Computed values

Calculations on a regular As-As bond with added H and OH near the interface of Al2O3 on As-terminated In0.5Ga0.5As(001) (1.2 Å into the In0.5Ga0.5As from interface 1, the upper As-terminated (001) face of In0.5Ga0.5As against Al2O3) with HISS (remark: one site in one model; a lower structure may be missing; includes a wider rearrangement of the stack; not checked against measurements) yield a ΔE<sub>rxn</sub> for passivation against H<sub>2</sub> and O<sub>2</sub> molecules at a mid-gap E<sub>F</sub> of In<sub>0.5</sub>Ga<sub>0.5</sub>As (negative exothermic) of -4.22 eV and a passivation reaction energy (negative if exothermic) from H2O (Fermi level at mid-gap of In0.5Ga0.5As) of -1.47 eV.
With HSE06 on r²SCAN geometries, we obtain for an O atom (bonded to 3 Ga; 2.76 Å from the defect) at interstitial H (charge -1; as H on metal; nearest metals In at 1.8 Å, In at 2.1 Å, In at 3.1 Å, Ga at 3.3 Å and Ga at 3.3 Å) in amorphous In-Ga oxide (In:Ga = 1:1) (remark: such values missed their lab check; a learned potential made the glass; usually not the lowest form at this charge; includes a lasting rearrangement of the glass) an electric quadrupole coupling constant C_Q of the O-17 nucleus of 6.16 MHz.
Calculations on Ta at the Σ3 (112)[1-10] CTB in BCC W (occupying W lattice sites, 8.13 solutes per nm²) with LAK + Landauer transport (remark: the same calculation in r2SCAN missed its lab check on pure metals' clean boundaries; the solute hardly binds there; the solute's site lies off the boundary plane; may not be converged) yield a change in specific resistance relative to the clean grain boundary of 0.34 fΩ m², a RA of 1.44 fΩ m², an average reflection probability R of 51.4 % and a Landauer conductance per unit area of 0.3558 ×10¹⁵ S/m².
Calculations on a near-interfacial H_i defect in a heterostructure of a-Al<sub>2</sub>O<sub>3</sub> on bixbyite In<sub>2</sub>O<sub>3</sub>(001) (amorphous Al<sub>2</sub>O<sub>3</sub> layer, 4.9 Å away from interface 2, bonded to 1 oxygen when the charge is +1 and to 2 aluminum when it is -1) with r2SCAN (remark: one site in one model; a metastable level in HSE06; its depth differs with its charge; the same calculation in HSE06 missed its lab check) yield a thermodynamic charge transition level ε(0/-1) above the valence-band maximum of bixbyite In<sub>2</sub>O<sub>3</sub> of 1.66 eV.
With r²SCAN on HSE06 geometries, we obtain for the point defect Al<sub>Y</sub> in cubic yttrium(III) oxide (charge -1, spin 1/2, on the Y site with 6 O at a mean 2.28 Å, about C1 symmetry, nucleus: O with 4 Y at 2.21 to 2.37 Å, 2.37 Å from the atom with the most spin) (remark: in a test radical the isotropic part was over 25% off the all-electron value) a ¹⁷O isotropic hyperfine coupling constant of -17.6 MHz and an axial component of the ¹⁷O hyperfine tensor, (A∥ − A<sub>iso</sub>)/2 of -3.09 MHz.
With HSE06 on r²SCAN+rVV10 geometries, we obtain for anion-substituted WZ GaN ([As] = 2.08% of anions) (relaxed lattice, Ga<sub>48</sub>N<sub>47</sub>As simulation cell) (remark: this method missed its lab check) a calculated VBM–CBM gap (counting any defect levels) of 2.66 eV.
With LAK on r²SCAN geometries, we obtain for an O atom (bonded to 3 Ga; 3.68 Å from the defect) at interstitial H (charge -1; as a hydroxyl; nearest metals Ga at 2.4 Å, Ga at 2.4 Å, Ga at 2.5 Å, Ga at 3.0 Å and Ga at 3.2 Å) in Ga<sub>2</sub>O<sub>3</sub> (amorphous) (remark: such values missed their lab check; a learned potential made the glass; metals trap two of the electrons) an electric quadrupole coupling constant C_Q of the O-17 nucleus of 4.35 MHz.
Calculations on the band of the scissor of SiH2 bonded to N and O (mixed with the C-C stretch of CH3 bonded to C; one mode per cell) at the reacting site before the step O-H* + O-SiH2(NEt2)* → (O)2SiH2* + HNEt2 (earlier: SiH2(NEt2)2 binds at O-H and loses NEt2 as HNEt2) on a-InGaZnO<sub>4</sub> (6.9 OH/nm²) (slab model with a cell area of 1.2 nm²) with rev-vdW-DF2 (remark: such values missed their lab check in r2SCAN+rVV10; one small patch, and a learned potential made the glass) yield a vibrational frequency in the harmonic approximation of 889 cm^-1.
With ωB97X-D3(BJ), we obtain for the transition state of the gas-phase protolysis PtH2(MeCp)(CH3) + H2 → PtH3(MeCp) + CH4 (on the singlet potential energy surface) a forming H–C bond length of 1.72 Å and a BO_Mayer(H–C) of the forming bond of 0.25.
Calculations on tetragonal (P42/nmc) ZrO<sub>2</sub>:Zn with Zn at a cation-site fraction of 3.12% and compensating V_O at an O-site fraction of 1.56% (polar-phase (111) in-plane lattice, ε<sub>∥</sub> = 0%, this phase in its lowest-energy epitaxial orientation, single quasirandom Zr<sub>31</sub>ZnO<sub>63</sub> supercell) with HSE06 on r²SCAN+rVV10 geometries (remark: the same calculation in r2SCAN+rVV10 missed its lab check) yield a ΔE relative to the polar Pca2_1 film of 18.6 meV per formula unit.
With HSE06, we obtain for B on Ga's site next to interstitial Ga in wurtzite GaN (space group P63mc) (charge 0, spin 1/2, about Cs symmetry, nucleus: Ga with 3 N at 1.93 to 1.95 Å and 1 B at 2.02 Å, 2.74 Å from the atom with the most spin) a ⁶⁹Ga quadrupole coupling constant of 11.3 MHz, an asymmetry of the EFG tensor of 0.86, a spin density integrated over the atom's Voronoi cell of 0.135 electrons, a s-orbital spin population in the atom's PAW sphere of 0.047 electrons, an atomic p spin population ρ<sub>p</sub> (PAW sphere) of 0.096 electrons and a d-orbital spin population in the atom's PAW sphere of 0.010 electrons.
Calculations on an O atom (bonded to 1 In and 3 Zn; 3.13 Å from the defect) at an O vacancy (charge 0; the missing O was bonded to 2 In and 1 Zn; nearest metals Zn at 1.2 Å, In at 1.9 Å, In at 2.1 Å, Zn at 3.2 Å and Zn at 3.4 Å) in amorphous In-Zn oxide (In:Zn = 1:3) with r2SCAN (remark: not checked against measurements; a learned potential made the glass; with the core hole its sign may differ) yield an O 1s binding energy shift without final-state effects, relative to the O average in the defect-free film of 0.04 eV and an initial-state chemical shift of the O 1s XPS binding energy from the same atom's defect-free value of 0.15 eV.
Calculations on a cluster of 5 rhodium atoms on hydroxylated monoclinic HfO<sub>2</sub>(-111) with 2.3 terminal OH per nm² and 2.3 bridging OH per nm² (lowest total energy among the structures sampled, no cluster-surface reaction) with r²SCAN+rVV10 (remark: this method missed its lab check; may include a change of the surface itself) yield an average adatom–adatom binding energy per atom of the cluster, isolated-adatom reference (positive = attractive) of 0.76 eV.
With LAK on r²SCAN geometries, we obtain for a Zn atom (bonded to 4 O; 3.38 Å from the defect) at an O vacancy holding one H (charge +1; as H on metal; the missing O was bonded to 2 Ga and 1 Zn; nearest metals Ga at 1.9 Å, Ga at 2.0 Å, Zn at 2.6 Å, Zn at 3.0 Å and Zn at 3.4 Å) in amorphous gallium-zinc oxide (1:5 Ga:Zn) (remark: such values missed their lab check; a learned potential made the glass) a C_Q (e²qQ/h) of ⁶⁷Zn of 19.9 MHz.
Calculations on chlorine-doped Zn<sub>2</sub>SnO<sub>4</sub> (P<sub>4122</sub>) with Cl substituting on 1.56% of O sites (7.7×10²⁰ cm⁻³) (periodic array of neutral dopants, site beside 3 Zn and 1 Sn, at the undoped r2SCAN lattice, no spin-orbit coupling) with LAK on r²SCAN geometries (remark: not checked against measurements) yield an E<sub>F</sub> relative to the CB edge (undoped host, equal number of excess electrons, jellium countercharge) of 0.947 eV.
With LDA, we obtain for polar orthorhombic (Pca21) ZrO<sub>2</sub> with Zn on 6.25% of the cation sites and Mo on 6.25% of the cation sites (mechanically free, single Zr<sub>28</sub>Zn<sub>2</sub>Mo<sub>2</sub>O<sub>64</sub> SQS, monodomain, long axis as 1, polarization as 3, sign of P taken from the fluorite reference) (remark: not checked against measurements) a piezoelectric coefficient e<sub>33</sub> of -1.88 C/m², a piezoelectric coefficient e<sub>31</sub> of -1.81 C/m², a piezoelectric coefficient e<sub>32</sub> of -1.90 C/m², a piezoelectric coefficient e<sub>15</sub> of -0.21 C/m² and a piezoelectric coefficient e<sub>24</sub> of 0.85 C/m².
Calculations on an O atom (neighbours Ga at 1.87 Å (which has 4 O), In at 2.22 Å (5 O), In at 2.22 Å (5 O), In at 2.23 Å (6 O)) in amorphous In-Ga-Zn oxide (In:Ga:Zn = 2:1:3) (defect-free, quenched sample 3, 1 eV broadening, energy scale calibrated to ZnO's measured peak) with r²SCAN with a full core hole (remark: not checked against measurements; a learned potential made the glass) yield a σ<sub>peak</sub> (O K-edge absorption, 1st of 4 peaks) of 1.00 Mb, an O K-edge absorption cross section at the 2nd of 4 peaks of 0.91 Mb, a photoabsorption cross-section σ at the 3rd of 4 O K-edge peaks of 0.70 Mb and an O K-edge XAS intensity at the top of peak 4 of 4 (as a cross section) of 0.37 Mb.
Calculations on the removal of one surface atom as SiF(g) on H-covered 4H-SiC(000-1) face (H:C = 1:1 in the top layer) after 12.2 H per nm² are replaced by F (in-plane supercell area: 0.98 nm2) with r²SCAN+rVV10 (remark: not checked against measurements; a rebuilt layer, which a real surface needn't reach; an upper bound; on the hexagonally stacked one of this polytype's two terraces) yield a ΔE<sub>rem</sub> (minimum over sites found, any ligands supplied by the surface) of 7.68 eV.
With r2SCAN, we obtain for V_In–2H complex near the interface of a-HfO<sub>2</sub> on a-In<sub>2</sub>O<sub>3</sub> (a-In<sub>2</sub>O<sub>3</sub> side of interface 1, d = 3.0 Å) (remark: one site in one model; the glass itself may hold the carrier; includes a wider rearrangement of the stack; the same calculation in HSE06 missed its lab check) a (+5/+3) charge transition level above the VBM of amorphous In<sub>2</sub>O<sub>3</sub> of 0.04 eV, a (+5/+1) charge transition level above the VBM of amorphous In<sub>2</sub>O<sub>3</sub> of 0.07 eV, a (+3/+1) charge transition level above the VBM of amorphous In<sub>2</sub>O<sub>3</sub> of 0.10 eV and a (+1/-1) charge transition level above the VBM of amorphous In<sub>2</sub>O<sub>3</sub> of 1.12 eV.
Calculations on amorphous V3Si (melt-quenched, begun with parallel moments) with LDA on PBEsol geometries (remark: a learned potential made the glass) yield an electronic density of states at the Fermi energy of 0.91 states/(eV atom) and an energy above the Pm-3n crystal of 0.267 eV/atom.
With HSE06 ΔSCF on r²SCAN geometries, we obtain for an O atom (neighbours In at 2.09 Å (which has 5 O), In at 2.14 Å (6 O), In at 2.20 Å (6 O), In at 2.31 Å (6 O)) in amorphous In-Ga oxide (In:Ga = 3:1) (defect-free, quenched sample 8) (remark: not checked against measurements; a learned potential made the glass) a core-electron binding energy shift ΔCEBE of O 1s from the O mean in the defect-free film of 0.08 eV.
Calculations on the reaction B-N + CH3OH → B-OCH3 + H-N of one molecule with one B-N bond in amorphous SiBCN with 8 at.% H (Si<sub>28</sub>B<sub>24</sub>N<sub>54</sub>C<sub>8</sub>H<sub>10</sub> model) (selected typical bond: 1.44 Å, target B coordination: 2 N and 1 C, leaving N coordination: 2 B and 1 Si, angles to the bond at that N: 117°, 121°) with rev-vdW-DF2 on r²SCAN+rVV10 geometries (remark: barely checked against measurements; the glass is a bond-switching model; this glass's gap and easiest reactions may be those of defects; probably about 0.2 eV too low, to judge by coupled cluster on molecules; the attacked bond doesn't fully break; counted from a lower form of the glass) yield a saddle-point energy (isolated molecule + pristine glass taken as zero) of 1.31 eV.
Calculations on the gas-phase protolysis Al(CH3CH(CH3)O)(CH3)2 + CH3C(O)OH → Al(CH3C(O)O)(CH3)2 + CH3CH(CH3)OH with PW6B95-D3(BJ)//ωB97X-D3(BJ) yield a ΔH<sub>rxn</sub> at 298 K of -76.8 kJ/mol.
Calculations on thermal (plasma-free) ALD of Pt on Pt(111), Pt(CH<sub>2</sub>CHCH<sub>2</sub>)<sub>2</sub> + CH<sub>3</sub>CH(CH<sub>3</sub>)OH chemistry (doses: 10 Pa for 2 s then 100 Pa for 10 s, with 5 s purges) with a mean-field microkinetic model on optB88-vdW//rev-vdW-DF2 (worse than guessing on published processes) (remark: this model missed its lab check; the precursor already loosens a ligand as it lands; the model has no sink for the precursor's carbon, so any that stays limits growth; unlimited, CVD-like growth from an endless supply of gas, with solid C favoured) yield a net Pt growth per cycle at 100 °C of 92 atoms/nm², a net Pt growth per cycle at 200 °C of 5900 atoms/nm², a net Pt growth per cycle at 300 °C of 5.7 atoms/nm² and a net Pt growth per cycle at 400 °C of 78 atoms/nm².
With HSE06 on r²SCAN geometries, we obtain for an In atom (bonded to 6 O; 3.15 Å from the defect) at interstitial H (charge -1; as H on metal; nearest metals In at 1.8 Å, In at 1.9 Å, Zn at 3.0 Å, In at 3.2 Å and Ga at 3.2 Å) in amorphous 3:2:1 indium-gallium-zinc oxide (remark: such values missed their lab check, which had only other elements; a learned potential made the glass; usually not the lowest form at this charge; includes a lasting rearrangement of the glass) a C_Q(¹¹⁵In) of 155 MHz.
Calculations on the point defect K<sub>Pb</sub> in rock-salt lead(II) selenide (atoms exchanged with reservoirs of the pure elements) with r²SCAN+rVV10 with HSE06 band edges (remark: not checked against measurements) yield a midgap formation energy of -1.31 eV and a defect charge state q (E<sub>F</sub> at midgap) of -1 e.
Calculations on a lone N<sub>2</sub> molecule on free-standing graphene with a one-ring nanopore of six missing atoms with rev-vdW-DF2 on r²SCAN+rVV10 geometries (remark: r2SCAN+rVV10 missed its lab check on the few such cases measured; the molecule can also react with the sheet) yield an adsorption energy E<sub>ads</sub> in the physisorbed state (negative when bound) of -0.110 eV.
With r²SCAN+rVV10, we obtain for CH3COOH/InAs(110) (clean surface) (undissociated, 0.64 molecules/nm²) a length of the shortest adsorbate-to-surface O-In bond of 2.28 Å, a largest change in C–O bond distance upon adsorption of -0.041 Å, a largest change in O–H bond distance upon adsorption of 0.024 Å and a maximum change in C–C bond length upon adsorption of -0.010 Å.
Calculations on the point defect Pb<sub>B</sub> in zinc-blende boron monophosphide (space group F-43m) (atoms exchanged with reservoirs of the pure elements) with r²SCAN with HSE06 band edges (remark: not converged with the cell's size; not checked against measurements) yield a midgap formation energy of 6.50 eV and a defect charge state q (E<sub>F</sub> at midgap) of 1 e.
With RPBE, we obtain for Cu_Si substitution at the coincidence-site-lattice interface between tetragonal MoSi<sub>2</sub>(110) and β-Si<sub>3</sub>N<sub>4</sub>(0001) (solute coverage 1 atom per 0.53 nm², 3:1 coincidence cell, 29.9° rotation, Si<sub>3</sub>N<sub>4</sub> strained 3.1% and 2.8%) (remark: not checked against measurements; an idealized interface, with no sites tried inside the Si3N4) a ΔE<sub>seg</sub> for the lowest-energy segregation site, bulk MoSi<sub>2</sub> substitutional reference (negative = attractive) of 0.13 eV.
Calculations on the reaction F* + H* → HF(g) (recombinative desorption) at the two atoms of one dimer (Ge-F and Ge-H) on 2×1-reconstructed Si(001) with all other surface sites terminated by Cl (computational cell spanning 2.36 nm^2) with HSE06-D3(BJ)//r²SCAN+rVV10 (remark: r2SCAN+rVV10 missed its lab check on barriers) yield an activation energy of 1.83 eV and a reverse barrier from the adsorbed products of 0.51 eV.
Calculations on Zn/Zr co-substituted AlN in the layered hexagonal phase, kept flat, with cation-site fractions of 16.7% and 16.7%, respectively (epitaxial constraint: wurtzite-phase (0001), biaxial strain -2%, single quasirandom configuration, Al<sub>32</sub>Zn<sub>8</sub>Zr<sub>8</sub>N<sub>48</sub>) with LDA (remark: not checked against measurements) yield an energy referenced to the wurtzite film of 420.1 meV per formula unit.